Relaxed structures from a DFT study of these cases:
- a Si vacancy with added 2 H near the interface of Si4O5N2 on Si(001)
- a Si vacancy near the interface of Si4O5N2 on Si(001)

They can include metastable forms and reference structures, such as a clean host or a free molecule. Learned potentials proposed many of the starting structures, and made any amorphous part.

A periodic cell (H8N22O54Si153, charge +4), relaxed in r2SCAN:
237
Lattice="11.5491 0 0 0 11.5491 0 -0.5436 -0.5228 28.8671" pbc="T T T"
O 10.863 7.34 0.081
O 0.401 11.359 0.34
O 3.288 11.328 0.37
Si 9.252 3.811 0.526
Si 10.302 11.39 0.491
O 5.095 6.028 0.612
Si 4.932 11.261 0.64
Si 2.148 3.568 0.735
Si 4.541 7.549 0.671
Si 5.12 3.265 0.842
Si 9.456 7.46 0.99
Si 2.252 7.604 1.062
Si 1.838 11.367 1.166
Si 9.554 1.781 1.81
O 5.57 8.093 1.818
Si 5.457 5.235 2.04
Si 9.558 9.579 1.988
Si 1.806 5.545 2.096
Si 5.484 1.463 2.175
Si 9.417 5.507 2.191
Si 1.839 1.834 2.317
Si 5.55 9.669 2.307
Si 1.826 9.436 2.442
Si 7.594 1.735 3.283
Si 11.337 1.873 3.438
Si 7.417 5.608 3.386
Si 11.405 5.573 3.45
Si 7.629 9.674 3.418
Si 11.339 9.489 3.55
Si 3.676 5.576 3.55
Si 3.717 1.736 3.687
Si 3.714 9.593 3.78
Si 7.526 3.682 4.746
Si 7.53 7.616 4.701
Si 11.377 -0.074 4.832
Si 11.382 7.518 4.832
Si 7.605 -0.041 4.856
Si 11.393 3.725 4.889
Si 3.739 7.531 4.91
Si 3.735 3.707 4.97
Si 3.689 -0.087 5.124
Si 9.432 7.572 6.145
Si 9.494 -0.061 6.24
Si 9.438 3.746 6.186
Si 1.766 7.573 6.201
Si 5.692 7.593 6.208
Si 1.692 -0.069 6.297
Si 5.71 -0.07 6.302
Si 1.77 3.721 6.264
Si 5.696 3.715 6.255
Si 9.491 9.509 7.531
Si 9.496 1.854 7.604
Si 1.788 5.673 7.598
Si 5.705 5.674 7.589
Si 9.469 5.682 7.555
Si 1.754 9.505 7.56
Si 5.685 9.507 7.599
Si 1.764 1.833 7.658
Si 5.701 1.84 7.679
Si -0.149 5.707 8.945
Si 3.745 5.699 8.937
Si -0.147 9.533 8.927
Si 3.697 9.54 8.892
Si 3.723 1.844 8.969
Si 7.633 1.846 9.04
Si -0.152 1.857 8.998
Si 7.604 5.702 8.984
Si 7.613 9.524 8.959
Si -0.119 -0.101 10.316
Si 3.734 -0.108 10.278
Si -0.13 3.792 10.326
Si 3.722 3.781 10.321
Si -0.109 7.647 10.311
Si 3.719 7.647 10.29
Si 7.643 -0.122 10.356
Si 7.64 3.806 10.367
Si 7.632 7.623 10.35
Si 5.656 -0.113 11.629
Si 5.67 3.778 11.647
Si 5.654 7.708 11.634
Si 1.827 -0.069 11.655
Si 1.778 3.808 11.7
Si 1.802 7.645 11.709
Si 9.574 7.663 11.733
Si 9.569 -0.133 11.755
Si 9.569 3.825 11.762
Si 5.603 5.761 12.9
Si 5.664 1.808 12.954
Si 9.508 1.843 13.034
Si 1.8 1.855 13.026
Si 1.736 5.725 13.097
Si 9.673 5.784 13.118
Si 1.897 9.596 13.059
Si 5.759 9.592 13.083
Si 9.624 9.515 13.208
Si 7.58 5.875 14.113
Si 7.553 1.784 14.344
Si 3.765 1.897 14.326
Si 3.721 5.736 14.343
Si -0.131 1.827 14.393
Si 3.837 9.554 14.431
Si 7.66 9.675 14.548
Si 0.077 9.476 14.57
Si -0.045 5.824 14.825
Si 7.352 3.9 15.261
Si 3.861 0.007 15.705
Si 3.743 3.812 15.732
Si 7.53 7.63 15.668
Si -0.144 -0.079 15.815
Si 3.601 7.605 15.773
Si -0.255 3.651 15.883
Si 7.719 0.067 16.022
Si 1.067 7.763 16.011
Si 9.059 3.811 16.735
Si 5.699 4.472 16.844
Si 9.534 6.982 16.799
Si 1.865 0.219 16.877
Si 5.705 6.842 16.949
H 1.905 1.836 16.977
Si 1.806 3.49 17.029
Si 5.682 0.108 17.209
N 9.179 5.371 17.418
Si 9.706 -0.058 17.502
O 1.014 8.295 17.627
O 8.344 2.714 17.775
H 3.634 8.322 18.035
O 5.5 10.216 18.055
N 5.688 1.409 18.426
O 6.148 3.999 18.394
O 9.551 10.113 18.368
O 6.099 7 18.542
N 9.89 7.455 18.494
Si 6.966 2.61 18.633
O 2.078 3.695 18.631
O 10.172 1.086 18.652
O 3.317 8.883 18.815
Si 9.582 5.828 18.992
Si 1.557 8.66 19.086
Si 1.894 0.046 19.197
Si 4.507 10.058 19.315
Si 9.429 8.844 19.387
N 3.602 -0.063 19.521
O 10.793 4.84 19.504
Si 4.608 1.34 19.799
N 1.122 10.156 19.796
N 1.069 1.466 19.857
Si 7.04 7.009 19.87
N 7.825 8.559 19.947
Si 10.912 1.333 20.064
O 7.519 2.219 20.107
Si 2.004 2.919 20.067
N 8.309 5.8 20.125
O 1.444 7.389 20.064
N 3.537 2.468 20.629
O 5.339 9.535 20.582
O 10.417 9.088 20.703
O 7.504 11.105 20.673
H 6.064 6.873 20.95
O 10.639 0.099 21.044
O 10.337 2.709 21.031
Si -0.373 4.35 20.987
H 1.791 7.457 20.959
Si 6.957 9.61 20.968
O 1.164 3.896 21.098
Si -0.061 10.249 21.11
Si 7.103 1.044 21.176
N 5.431 1.1 21.333
Si 8.7 5.476 21.768
H 3.008 0.368 22.057
Si 3.939 1.498 22.114
N 10.457 5.424 22.074
O 8.283 3.963 22.229
O 8.13 1.375 22.387
Si 9.14 2.615 22.414
O 7.168 9.162 22.511
O 0.72 10.299 22.519
O 7.912 6.584 22.589
Si 7.075 7.757 23.337
O 5.496 7.377 23.377
H 1.451 5.183 23.635
O 3.935 1.965 23.658
O 10.085 2.503 23.673
Si 10.797 5.998 23.721
O 10.649 7.633 23.855
Si 0.999 10.806 24.088
N 0.717 5.355 24.312
O 3.114 8.028 24.329
O 2.473 -0.122 24.385
O -0.029 0.463 24.4
H 6.903 4.34 24.375
O 9.505 5.451 24.524
Si 4.593 7.477 24.724
N 7.715 7.713 24.919
Si 3.538 0.983 24.953
Si 10.504 1.579 24.967
N 0.771 9.376 24.998
N 6.964 4.924 25.196
Si 10.783 8.644 25.162
O 9.697 9.831 25.322
O 4.885 0.238 25.433
O 4.477 6.003 25.419
Si 8.238 6.042 25.36
Si 2.082 8.432 25.542
O 9.224 0.844 25.614
N 5.27 8.615 25.821
O -0.401 2.606 26.011
Si 1.239 5.478 25.974
N 7.226 10.523 26.037
Si 6.955 8.807 26.052
O 2.967 1.899 26.151
Si 5.609 5.125 26.219
O 1.738 7 26.222
Si 8.876 10.926 26.225
O 2.368 4.404 26.411
O 10.776 7.764 26.507
O 2.831 9.354 26.632
Si 5.899 -0.094 26.676
N 5.003 3.639 26.823
Si 3.316 3.242 27.037
N -0.124 5.168 26.973
N 8.737 6.111 26.972
Si 4.335 9.113 27.169
O 6.458 1.29 27.318
Si -0.461 3.521 27.348
Si 10.349 6.45 27.366
O 6.182 6.028 27.45
O 7.355 8.358 27.564
O 9.261 10.887 27.805
N 5.021 10.538 27.877
Si 6 2.729 27.956
Si 7.521 6.779 27.989
O 9.696 3.428 28.12
O 4.273 7.908 28.227
O 0.58 2.848 28.366
O 7.299 3.465 28.582
H 1.156 7.31 28.582
N 3.106 2.956 28.757

A periodic cell (H8N22O54Si153, charge +4), relaxed in r2SCAN:
237
Lattice="11.5491 0 0 0 11.5491 0 -0.5436 -0.5228 28.8671" pbc="T T T"
O 10.895 7.293 0.125
O 0.397 11.363 0.331
O 3.299 11.337 0.353
Si 9.283 3.837 0.523
Si 10.299 11.424 0.505
O 5.15 6.037 0.602
Si 4.945 11.274 0.624
Si 2.175 3.57 0.678
Si 4.58 7.552 0.656
Si 5.16 3.286 0.816
Si 9.462 7.455 0.984
Si 2.281 7.601 1.031
Si 1.844 11.368 1.144
Si 9.559 1.803 1.819
O 5.577 8.101 1.826
Si 5.474 5.241 2.037
Si 9.552 9.584 1.973
Si 1.805 5.541 2.059
Si 5.489 1.478 2.156
Si 9.399 5.515 2.202
Si 1.841 1.844 2.281
Si 5.548 9.679 2.304
Si 1.827 9.43 2.413
Si 7.59 1.737 3.28
Si 11.347 1.876 3.429
Si 7.409 5.604 3.404
Si 11.405 5.57 3.432
Si 7.625 9.673 3.414
Si 3.668 5.563 3.527
Si 11.337 9.48 3.528
Si 3.712 1.735 3.662
Si 3.703 9.585 3.766
Si 7.515 7.616 4.704
Si 11.368 -0.083 4.813
Si 7.511 3.671 4.754
Si 11.369 7.512 4.819
Si 7.592 -0.045 4.853
Si 11.385 3.725 4.881
Si 3.721 7.519 4.894
Si 3.72 3.699 4.958
Si 3.672 -0.091 5.104
Si 9.419 7.556 6.139
Si 9.483 -0.077 6.229
Si 9.427 3.728 6.183
Si 1.749 7.554 6.191
Si 5.668 7.575 6.2
Si 1.676 -0.088 6.282
Si 5.686 -0.086 6.292
Si 1.756 3.705 6.258
Si 5.675 3.693 6.256
Si 1.728 9.487 7.549
Si 9.467 9.493 7.524
Si 1.734 1.81 7.646
Si 9.475 1.832 7.601
Si 1.76 5.655 7.592
Si 5.674 5.656 7.585
Si 9.444 5.663 7.552
Si 5.651 9.488 7.59
Si 5.665 1.815 7.683
Si 3.713 5.674 8.934
Si 11.371 5.677 8.944
Si 3.664 9.512 8.887
Si 7.58 9.493 8.948
Si 11.374 9.505 8.92
Si 3.68 1.812 8.972
Si 7.606 1.805 9.035
Si 11.373 1.821 8.996
Si 7.574 5.673 8.98
Si -0.151 -0.137 10.319
Si 3.691 -0.144 10.281
Si -0.173 3.755 10.321
Si 3.658 3.755 10.316
Si -0.148 7.619 10.306
Si 3.676 7.619 10.286
Si 7.591 7.596 10.347
Si 7.61 -0.165 10.36
Si 7.583 3.767 10.355
Si 5.616 -0.151 11.627
Si 5.607 3.725 11.632
Si 5.609 7.672 11.631
Si 1.788 -0.117 11.669
Si 1.718 3.796 11.716
Si 9.515 3.76 11.742
Si 1.757 7.614 11.709
Si 9.536 7.62 11.731
Si 9.54 -0.201 11.764
Si 5.502 5.704 12.87
Si 1.762 1.823 13.012
Si 5.601 1.765 12.961
Si 9.438 1.778 13.025
Si 1.634 5.722 13.127
Si 9.6 5.718 13.079
Si 1.862 9.542 13.083
Si 5.725 9.557 13.081
Si 9.622 9.447 13.245
Si 7.496 5.793 14.046
Si -0.177 1.765 14.344
Si 3.703 1.848 14.349
Si 3.636 5.722 14.342
Si 7.485 1.72 14.357
Si 3.808 9.522 14.439
Si 7.63 9.619 14.541
Si 0.095 9.384 14.656
Si -0.187 5.86 14.934
Si 7.281 3.852 15.253
Si 7.456 7.54 15.593
Si 3.791 -0.043 15.743
Si 3.666 3.784 15.729
Si -0.165 -0.116 15.79
Si 11.203 3.587 15.817
Si 3.634 7.584 15.796
Si 7.644 -0.006 16.039
Si 1.195 7.649 16.174
Si 9.491 6.869 16.595
Si 8.987 3.713 16.731
Si 5.626 4.456 16.826
Si 1.798 0.147 16.952
Si 1.693 3.407 16.962
Si 5.67 6.822 16.966
H 1.878 1.779 17.059
Si 5.599 -0.005 17.26
Si 9.682 -0.042 17.444
N 9.211 5.281 17.401
O 8.246 2.643 17.77
O 1.084 7.949 17.884
O 5.35 10.117 18.1
N 9.78 7.53 18.267
N 5.616 1.337 18.43
O 6.053 3.959 18.363
O 9.552 10.163 18.356
O 6.178 6.96 18.528
O 10.203 1.086 18.552
Si 6.86 2.572 18.629
O 1.725 3.728 18.595
H 0.084 4.806 18.774
Si 9.528 5.973 18.867
Si 1.698 8.549 19.227
O 3.309 8.675 19.235
Si 1.844 -0.019 19.303
Si 9.402 8.863 19.294
O 11.103 5.334 19.418
Si 4.407 9.913 19.414
N 3.542 -0.14 19.583
Si 4.528 1.279 19.795
N 1.002 1.435 19.945
Si 7.075 7.067 19.871
N 7.815 8.637 19.919
N 1.114 10.019 19.875
Si 10.808 1.258 20.055
O 7.366 2.31 20.131
Si 1.888 2.945 20.059
N 8.43 5.903 20.108
N 3.457 2.491 20.542
O 1.392 6.988 20.487
O 10.434 8.912 20.619
O 7.485 -0.333 20.718
O 5.371 9.569 20.659
O 10.546 -0.084 20.907
O 10.143 2.464 20.913
Si 0.365 5.546 20.904
O 1.276 4.214 21.007
H 6.119 6.863 20.953
Si 6.982 9.7 20.976
H 2.128 7.054 21.124
Si -0.121 10.131 21.112
Si 7.02 1.144 21.231
N 5.335 1.116 21.344
Si 8.913 5.618 21.736
N 10.681 5.854 21.993
H 2.858 0.505 22.054
Si 3.857 1.574 22.089
O 8.57 4.115 22.177
Si 9.217 2.636 22.278
O 7.995 1.575 22.443
O 8.03 6.695 22.517
O 7.26 9.243 22.509
O 0.62 10.28 22.549
O 5.584 7.435 23.345
Si 7.166 7.824 23.301
O 3.915 2.031 23.639
O 10.134 2.497 23.581
Si 10.897 6.162 23.732
H 0.888 4.478 23.898
O 10.772 7.748 24.014
Si 1.002 10.857 24.081
O 2.492 -0.078 24.333
H 7.014 4.357 24.344
N 0.806 5.426 24.256
O 3.193 8.103 24.299
O -0.002 0.517 24.43
O 9.559 5.533 24.392
Si 4.669 7.524 24.687
Si 3.551 1.023 24.922
Si 10.501 1.646 24.917
N 7.792 7.763 24.888
N 7.044 4.965 25.149
N 0.845 9.477 25.065
Si 8.317 6.091 25.304
Si 10.872 8.756 25.313
O 4.892 0.266 25.41
O 4.548 6.044 25.371
O 9.757 9.91 25.411
Si 2.163 8.502 25.515
O 9.235 0.92 25.61
N 5.343 8.639 25.808
O -0.431 2.723 25.942
Si 1.307 5.531 25.94
Si 7.026 8.849 26.025
N 7.256 10.569 26.018
O 2.993 1.935 26.132
O 1.761 7.061 26.142
Si 5.679 5.155 26.166
Si 8.889 11.017 26.246
O 2.426 4.446 26.363
Si 5.914 -0.066 26.65
O 2.913 9.367 26.641
O 10.862 7.885 26.663
N 5.053 3.679 26.788
N 8.831 6.159 26.914
Si 3.364 3.28 27.005
N -0.041 5.227 26.972
Si 4.415 9.116 27.166
O 6.472 1.317 27.288
Si -0.415 3.579 27.32
O 6.257 6.049 27.403
Si 10.425 6.496 27.393
O 7.432 8.388 27.533
O 9.232 10.998 27.835
Si 6.041 2.762 27.923
Si 7.595 6.802 27.936
N 5.066 10.555 27.872
O 9.791 3.515 28.18
O 4.351 7.906 28.217
O 0.658 2.843 28.264
O 7.364 3.476 28.52
H 1.199 7.311 28.545
N 3.151 2.992 28.727

A periodic cell (H8N22O54Si153, charge +3, net moment 1 μB), relaxed in r2SCAN:
237
Lattice="11.5491 0 0 0 11.5491 0 -0.5436 -0.5228 28.8671" pbc="T T T"
O 10.907 7.305 0.163
O 0.393 11.35 0.314
O 3.307 11.333 0.349
Si 10.294 11.428 0.481
Si 2.194 3.553 0.626
Si 9.292 3.856 0.57
O 5.165 6.025 0.598
Si 4.583 7.537 0.644
Si 4.952 11.271 0.613
Si 5.205 3.284 0.803
Si 9.458 7.45 0.991
Si 2.278 7.585 0.998
Si 1.841 11.354 1.12
Si 9.554 1.795 1.807
O 5.562 8.087 1.829
Si 9.537 9.582 1.948
Si 5.476 5.237 2.038
Si 1.785 5.523 2.014
Si 5.495 1.472 2.145
Si 1.828 1.839 2.239
Si 9.366 5.525 2.232
Si 5.537 9.666 2.302
Si 1.811 9.407 2.381
Si 7.591 1.72 3.265
Si 11.342 1.86 3.405
Si 7.386 5.604 3.421
Si 11.396 5.555 3.413
Si 7.618 9.658 3.394
Si 3.639 5.544 3.491
Si 11.322 9.464 3.498
Si 3.695 1.722 3.621
Si 3.675 9.565 3.737
Si 7.495 3.65 4.734
Si 7.495 7.611 4.7
Si 7.584 -0.065 4.822
Si 11.356 7.496 4.796
Si 11.358 11.447 4.782
Si 3.694 3.683 4.917
Si 11.373 3.707 4.856
Si 3.698 7.498 4.864
Si 3.645 11.442 5.055
Si 9.405 7.53 6.12
Si 1.661 -0.113 6.247
Si 9.473 -0.107 6.195
Si 1.74 3.679 6.229
Si 5.644 3.667 6.21
Si 9.411 3.7 6.156
Si 1.731 7.533 6.17
Si 5.639 7.551 6.173
Si 5.663 11.424 6.224
Si 5.643 5.623 7.542
Si 9.417 5.63 7.527
Si 1.713 9.47 7.523
Si 5.617 9.471 7.543
Si 9.446 9.468 7.497
Si 1.721 1.781 7.608
Si 5.627 1.768 7.593
Si 9.45 1.796 7.564
Si 1.743 5.627 7.565
Si 3.68 1.753 8.91
Si 7.54 1.764 8.944
Si 11.356 1.779 8.946
Si 3.696 5.632 8.903
Si 7.532 5.628 8.938
Si 11.351 5.633 8.909
Si 3.649 9.488 8.86
Si 7.54 9.466 8.897
Si 11.355 9.478 8.888
Si 3.688 3.678 10.247
Si 3.659 7.59 10.244
Si -0.18 -0.166 10.287
Si 3.663 -0.171 10.263
Si 7.527 -0.178 10.287
Si -0.181 3.699 10.276
Si 7.526 3.694 10.28
Si -0.172 7.582 10.26
Si 7.527 7.565 10.286
Si 1.759 -0.174 11.65
Si 5.577 -0.18 11.629
Si 1.766 3.649 11.604
Si 5.596 3.688 11.627
Si 9.449 3.661 11.627
Si 1.745 7.556 11.644
Si 5.569 7.645 11.618
Si 9.472 7.598 11.63
Si 9.447 -0.17 11.653
Si 1.758 5.566 12.931
Si 9.501 5.629 12.884
Si 5.517 5.686 12.873
Si 1.742 1.747 13.021
Si 5.592 1.734 12.974
Si 9.418 1.745 13.016
Si 1.804 9.474 13.047
Si 5.617 9.52 13.098
Si 9.438 9.488 13.063
Si 7.51 5.795 14.056
Si -0.149 5.446 14.301
Si 3.637 5.66 14.341
Si -0.208 1.669 14.374
Si 7.48 1.734 14.378
Si 3.695 1.766 14.36
Si -0.142 9.415 14.378
Si 3.695 9.459 14.506
Si 7.553 9.639 14.516
Si 7.306 3.874 15.284
Si -0.014 7.389 15.535
Si 7.486 7.574 15.605
Si 3.676 3.716 15.704
Si -0.203 -0.241 15.8
Si 3.739 -0.097 15.808
Si 11.201 3.542 15.789
Si 3.613 7.486 15.83
Si 7.618 0.001 16.056
Si 9.519 7.066 16.707
Si 9.027 3.866 16.757
Si 5.613 4.44 16.828
Si 1.738 0.067 17.038
H 1.716 1.71 16.995
Si 1.718 3.382 16.966
Si 5.687 6.8 16.97
Si 5.581 -0.02 17.311
N 9.291 5.457 17.409
Si 9.673 -0.027 17.479
H 1.571 7.786 17.543
O 8.305 2.778 17.801
O 1.082 8.282 18.229
O 5.359 10.121 18.186
H 10.961 7.87 18.338
N 5.647 1.358 18.433
O 6.049 3.966 18.369
O 10.256 1.126 18.525
O 1.974 3.646 18.544
O 6.261 6.959 18.503
N 9.941 7.663 18.451
O 9.489 10.224 18.455
Si 6.9 2.602 18.627
Si 9.723 5.951 18.959
Si 1.844 -0.009 19.437
O 11.162 5.427 19.438
O 3.359 8.697 19.472
Si 9.359 8.997 19.489
Si 4.41 9.945 19.516
N 3.562 -0.086 19.598
Si 1.758 8.489 19.713
Si 4.553 1.326 19.813
Si 7.108 7.032 19.89
Si 10.851 1.357 20.042
N 1.038 1.511 19.971
N 7.781 8.643 19.982
O 7.414 2.308 20.117
Si 1.942 3.04 20.078
N 8.499 5.94 20.102
N 1.192 10.082 20.179
N 3.499 2.524 20.595
O 1.336 7.14 20.591
O 7.543 -0.323 20.773
Si 0.461 5.722 20.809
O 10.366 9.077 20.789
O 5.384 9.665 20.773
O 10.553 0.042 20.923
O 10.15 2.557 20.874
H 6.122 6.797 20.94
O 1.364 4.333 20.955
Si 6.983 9.732 21.054
Si 7.064 1.169 21.243
Si -0.135 10.271 21.26
N 5.382 1.145 21.354
Si 9.023 5.663 21.739
N 10.763 5.896 22.011
H 2.921 0.515 22.096
Si 3.902 1.605 22.104
O 8.621 4.171 22.206
Si 9.263 2.69 22.262
O 8.031 1.637 22.445
O 8.089 6.726 22.513
O 7.303 9.27 22.575
O 0.459 10.449 22.747
Si 7.219 7.825 23.317
O 5.634 7.441 23.358
O 10.202 2.46 23.544
O 3.967 2.053 23.662
Si 10.973 6.184 23.718
H 1.187 4.665 23.785
O 10.826 7.767 24.067
Si 0.995 10.939 24.232
H 7.069 4.388 24.323
N 0.865 5.471 24.306
O 3.224 8.118 24.335
O 2.516 -0.046 24.375
O 9.634 5.558 24.413
O 0.076 0.617 24.718
Si 4.7 7.526 24.683
Si 3.587 1.049 24.933
N 7.84 7.76 24.908
Si 10.469 1.71 24.955
N 7.106 4.966 25.151
N 0.878 9.514 25.155
Si 8.385 6.093 25.307
Si 10.906 8.777 25.346
O 4.915 0.274 25.431
O 4.594 6.039 25.361
O 9.789 9.94 25.408
Si 2.2 8.527 25.549
O 9.181 0.946 25.572
N 5.382 8.627 25.818
O 10.925 2.853 25.985
Si 1.353 5.57 25.967
Si 7.063 8.84 26.03
N 7.274 10.56 26.019
O 3.028 1.963 26.141
Si 5.729 5.158 26.15
O 1.805 7.099 26.209
Si 8.898 11.038 26.221
O 2.48 4.489 26.397
Si 5.941 -0.073 26.654
O 10.866 7.939 26.722
O 2.966 9.397 26.665
N 5.1 3.683 26.783
N 8.874 6.157 26.931
Si 3.406 3.304 27.003
N 0.014 5.284 27.019
Si 4.461 9.108 27.17
O 6.5 1.305 27.3
Si -0.402 3.651 27.359
O 6.289 6.043 27.404
Si 10.457 6.531 27.423
O 7.463 8.387 27.545
O 9.241 11.039 27.814
Si 6.092 2.766 27.905
Si 7.625 6.798 27.932
N 5.107 10.546 27.887
O 0.732 2.834 28.167
O 4.381 7.897 28.221
O 9.925 3.644 28.387
O 7.447 3.458 28.454
H 1.207 7.323 28.517
N 3.196 2.994 28.728

A periodic cell (H8N22O54Si153, charge +3, net moment 1 μB), relaxed in r2SCAN:
237
Lattice="11.5491 0 0 0 11.5491 0 -0.5436 -0.5228 28.8671" pbc="T T T"
O 10.927 7.287 0.124
O 0.424 11.362 0.344
O 3.329 11.341 0.375
Si 9.315 3.838 0.537
Si 10.324 11.418 0.513
O 5.182 6.037 0.62
Si 4.975 11.278 0.629
Si 2.199 3.576 0.676
Si 4.61 7.552 0.667
Si 5.186 3.288 0.819
Si 9.494 7.45 0.977
Si 2.309 7.604 1.033
Si 1.869 11.371 1.155
Si 9.59 1.801 1.822
O 5.599 8.103 1.844
Si 9.583 9.574 1.974
Si 5.505 5.241 2.053
Si 1.831 5.546 2.063
Si 5.52 1.483 2.167
Si 9.427 5.517 2.209
Si 1.868 1.853 2.284
Si 5.578 9.68 2.321
Si 1.855 9.427 2.421
Si 7.625 1.738 3.287
Si 11.376 1.876 3.433
Si 7.442 5.604 3.416
Si 11.433 5.572 3.437
Si 7.66 9.669 3.421
Si 3.691 5.564 3.533
Si 11.365 9.48 3.533
Si 3.738 1.736 3.665
Si 3.727 9.59 3.775
Si 7.546 7.615 4.715
Si 11.403 -0.083 4.814
Si 7.542 3.669 4.762
Si 11.403 7.511 4.826
Si 7.63 -0.046 4.852
Si 11.417 3.725 4.884
Si 3.753 7.522 4.902
Si 3.748 3.702 4.961
Si 3.702 -0.085 5.108
Si 9.454 7.554 6.147
Si 9.522 -0.079 6.228
Si 9.461 3.725 6.19
Si 1.78 7.556 6.201
Si 5.698 7.575 6.209
Si 1.708 -0.086 6.287
Si 5.723 -0.088 6.286
Si 1.785 3.705 6.263
Si 5.7 3.693 6.258
Si 9.504 9.493 7.526
Si 9.514 1.825 7.603
Si 1.795 5.655 7.602
Si 5.703 5.654 7.591
Si 9.476 5.659 7.559
Si 1.764 9.492 7.557
Si 5.684 9.495 7.592
Si 1.772 1.812 7.652
Si 5.698 1.809 7.672
Si 3.746 5.668 8.945
Si -0.14 9.505 8.927
Si 3.7 9.515 8.895
Si 7.616 9.497 8.944
Si -0.138 1.818 9.002
Si 3.723 1.798 8.97
Si 7.635 1.812 9.02
Si -0.144 5.672 8.951
Si 7.603 5.671 8.981
Si 7.616 -0.151 10.341
Si -0.122 -0.139 10.33
Si 3.705 -0.145 10.302
Si -0.122 3.749 10.33
Si 3.731 3.732 10.313
Si -0.114 7.617 10.312
Si 3.712 7.624 10.291
Si 7.62 7.6 10.341
Si 7.638 3.761 10.354
Si 5.639 -0.148 11.633
Si 5.677 3.724 11.641
Si 5.646 7.679 11.631
Si 9.535 -0.151 11.733
Si 1.801 -0.148 11.709
Si 1.798 3.732 11.689
Si 9.56 3.773 11.748
Si 1.798 7.598 11.701
Si 9.557 7.634 11.719
Si 5.639 5.716 12.874
Si 5.643 1.763 12.972
Si 9.47 1.799 13.045
Si 1.772 1.798 13.052
Si 1.808 5.655 13.055
Si 9.688 5.739 13.089
Si 1.846 9.496 13.125
Si 5.692 9.561 13.094
Si 9.543 9.502 13.179
Si 7.608 5.818 14.1
Si 3.742 1.819 14.347
Si 3.777 5.689 14.313
Si 7.519 1.734 14.382
Si -0.181 1.773 14.41
Si 3.792 9.506 14.489
Si 7.596 9.665 14.539
Si -0.046 9.462 14.56
Si 0.048 5.682 14.65
Si 7.325 3.864 15.272
Si 7.518 7.606 15.631
Si 3.723 3.764 15.695
Si -0.23 -0.128 15.834
Si 3.769 -0.051 15.763
Si 3.88 7.524 15.79
Si 11.234 3.617 15.87
Si 7.614 0.01 16.075
Si 0.078 7.683 16.158
H 2.649 7.361 16.602
Si 9.001 3.85 16.777
Si 5.655 4.444 16.833
Si 9.441 7.105 16.796
H 1.817 1.76 16.946
Si 1.758 0.143 16.953
Si 1.765 3.415 16.96
Si 5.79 6.791 16.973
Si 5.559 -0.008 17.297
N 9.156 5.462 17.404
Si 9.622 -0.069 17.527
O 0.826 8.085 17.708
O 8.277 2.77 17.833
O 5.294 10.11 18.116
O 6.03 3.949 18.38
N 5.6 1.336 18.452
O 2.036 3.642 18.537
H 10.808 7.763 18.491
O 9.411 10.15 18.467
O 10.155 1.068 18.599
O 6.169 6.946 18.557
N 9.796 7.588 18.587
Si 6.862 2.578 18.651
Si 9.547 5.859 18.984
O 3.147 8.7 19.075
Si 1.525 8.423 19.213
Si 1.768 -0.024 19.304
O 10.965 5.234 19.401
Si 4.266 9.877 19.375
N 3.474 -0.133 19.572
Si 9.247 8.966 19.561
Si 4.487 1.268 19.821
N 1.004 10.008 19.844
N 0.985 1.493 19.914
Si 6.999 6.98 19.949
N 7.674 8.59 20.034
Si 10.807 1.319 20.084
O 7.359 2.264 20.142
Si 1.907 3.017 20.052
N 8.345 5.842 20.137
O 1.125 7.102 20.17
N 3.444 2.484 20.602
Si 0.347 5.678 20.672
O 5.208 9.531 20.654
O 10.283 9.052 20.833
O 7.399 11.159 20.756
O 10.103 2.511 20.921
O 1.303 4.334 20.886
O 10.574 0.006 20.986
H 6.004 6.755 20.991
Si 6.797 9.676 21.032
Si -0.121 10.194 21.164
Si 6.989 1.115 21.253
N 5.306 1.084 21.366
Si 8.952 5.624 21.755
N 10.714 5.89 21.95
H 2.836 0.501 22.104
Si 3.833 1.574 22.111
O 8.563 4.135 22.243
Si 9.196 2.648 22.293
O 7.976 1.57 22.448
O 8.046 6.73 22.507
O 7.099 9.248 22.569
O 0.659 10.327 22.582
Si 7.146 7.802 23.317
O 5.585 7.344 23.386
O 10.119 2.462 23.588
O 3.924 2.033 23.665
H 1.21 4.717 23.706
Si 10.946 6.185 23.664
O 10.784 7.769 24.006
Si 1.031 10.864 24.115
H 7.027 4.39 24.327
N 0.836 5.474 24.266
O 3.207 8.091 24.345
O 2.523 -0.086 24.385
O 9.607 5.566 24.376
O 0.031 0.522 24.488
Si 4.672 7.497 24.715
Si 3.578 1.024 24.943
Si 10.51 1.644 24.927
N 7.808 7.763 24.893
N 0.868 9.478 25.095
N 7.08 4.969 25.154
Si 8.363 6.096 25.288
Si 10.893 8.753 25.305
O 4.926 0.274 25.43
O 4.56 6.029 25.428
O 9.777 9.908 25.419
O 9.248 0.917 25.634
Si 2.177 8.496 25.551
N 5.362 8.63 25.819
Si 1.331 5.537 25.932
O -0.436 2.726 25.956
Si 7.047 8.841 26.028
N 7.279 10.562 26.034
O 3.027 1.928 26.165
Si 5.719 5.149 26.18
O 1.793 7.061 26.207
Si 8.912 11.009 26.255
O 2.451 4.444 26.364
Si 5.945 -0.069 26.661
O 10.882 7.889 26.665
O 2.933 9.368 26.676
N 5.088 3.672 26.799
N 8.862 6.156 26.909
Si 3.393 3.287 27.007
N -0.013 5.23 26.972
Si 4.441 9.114 27.174
O 6.506 1.307 27.315
Si -0.392 3.588 27.32
O 6.293 6.029 27.43
Si 10.455 6.497 27.386
O 7.455 8.381 27.539
O 9.255 10.985 27.848
Si 6.073 2.757 27.931
Si 7.631 6.796 27.931
N 5.094 10.553 27.885
O 9.829 3.535 28.207
O 4.392 7.909 28.236
O 0.685 2.848 28.264
O 7.394 3.467 28.536
H 1.224 7.322 28.552
N 3.18 3.005 28.738
